Simulation summary

With hybrid DFT (HSE06), we obtain for Zr₂Ni₂Au (space group P4/mbm, No. 127) a density of electronic states g(E) within roughly 0.4 eV on either side of the Fermi level of 0.457 states/eV per atom.

With DFT (r2SCAN), we obtain for neutral antisite Ta on the Co sublattice (TaCo) (next to 8 Co, 1 Nb and 3 W) in TaNbW₂Co₁₂ (space group P3m1, No. 156) (48-atom host supercell) a density of electronic states g(E) within roughly 0.4 eV on either side of the Fermi level of 0.648 states/eV per atom, an electron spin polarization in an energy window around EF of -14.63 %, a total spin magnetic moment of the cell of 17.39 Bohr magnetons and a largest local magnetic moment (spin contribution) of 0.899 Bohr magnetons.

With DFT-PBEsol, we obtain for a neutral Pt vacancy (VPt) (next to 10 Pt and 2 Sb) in Pt₈Sb (space group I4/mmm, No. 139) (27-atom host supercell) a density of electronic states g(E) within roughly 0.4 eV on either side of the Fermi level of 0.909 states/eV per atom.

Calculations on FePdPt₃ (space group P-1, No. 2) with DFT-PBEsol yield a density of electronic states g(E) within roughly 0.4 eV on either side of the Fermi level of 0.998 states/eV per atom, an electron spin polarization in an energy window around EF of -16.07 % and a largest local magnetic moment (spin contribution) of 3.125 Bohr magnetons.

Calculations on substitutional Ga on the Al site (GaAl) in Ni₅Al (space group Cmmm, No. 65) (1-in-6 replacement) with DFT (r2SCAN) yield a density of electronic states g(E) within roughly 0.4 eV on either side of the Fermi level of 0.863 states/eV per atom, an electron spin polarization in an energy window around EF of -53.08 %, a total spin magnetic moment of the cell of 12.86 Bohr magnetons and a largest local magnetic moment (spin contribution) of 0.503 Bohr magnetons.

Calculations on Mn2ZnGa (space group Fm-3m) with DFT (r2SCAN) yield a density of electronic states g(E) within roughly 0.4 eV on either side of the Fermi level of 0.474 states/eV per atom, an electron spin polarization in an energy window around EF of -36.43 % and a largest local magnetic moment (spin contribution) of 3.743 Bohr magnetons.

Calculations on V3Mo2Pd (space group P4/mmm) with r2SCAN+SOC yield a density of electronic states g(E) within roughly 0.4 eV on either side of the Fermi level of 0.966 states/eV per atom.

Calculations on Nb2WVS8 (space group Pmm2) with SCAN+rVV10 yield a density of electronic states g(E) within roughly 0.4 eV on either side of the Fermi level of 0.572 states/eV per atom.

Calculations on Sr9In3O2 (space group P-3m1) with DFT (r2SCAN) yield a density of electronic states g(E) within roughly 0.4 eV on either side of the Fermi level of 0.771 states/eV per atom.

Calculations on PtAgCu2 (space group P4/mmm) with r2SCAN+rVV10 yield a density of electronic states g(E) within roughly 0.4 eV on either side of the Fermi level of 0.371 states/eV per atom.

Calculations on a neutral Mg interstitial in MgIn7 (space group Fm-3m) (32-atom cell) with DFT (LDA) (remark: doubtful) yield a density of electronic states g(E) within roughly 0.4 eV on either side of the Fermi level of 0.473 states/eV per atom.

Calculations on neutral antisite Ca on the Zn sublattice (CaZn) in CaLaZn (space group I4mm, No. 107) (27-atom host supercell) with hybrid DFT (HSE06) yield a density of electronic states g(E) within roughly 0.4 eV on either side of the Fermi level of 0.810 states/eV per atom.

With hybrid DFT (HSE06), we obtain for a neutral N vacancy (VN) in Zr₄GaSnN₂ (space group P-6m2, No. 187) (32-atom host supercell) a density of electronic states g(E) within roughly 0.4 eV on either side of the Fermi level of 0.398 states/eV per atom.

Calculations on La₆SnO₁₂ (space group R-3, No. 148) with HSEsol yield a density of electronic states g(E) within roughly 0.4 eV on either side of the Fermi level of 0.792 states/eV per atom.

With DFT (r2SCAN), we obtain for Ti2FeRh5B2 (space group P4/mbm) a density of electronic states g(E) within roughly 0.4 eV on either side of the Fermi level of 0.648 states/eV per atom, an electron spin polarization in an energy window around EF of -5.66 % and a largest local magnetic moment (spin contribution) of 3.388 Bohr magnetons.

With HSE06+D3(BJ), we obtain for 1T-VSe₂ a density of electronic states g(E) within roughly 0.4 eV on either side of the Fermi level of 0.354 states/eV per atom, an electron spin polarization in an energy window around EF of 78.01 % and a largest local magnetic moment (spin contribution) of 1.277 Bohr magnetons.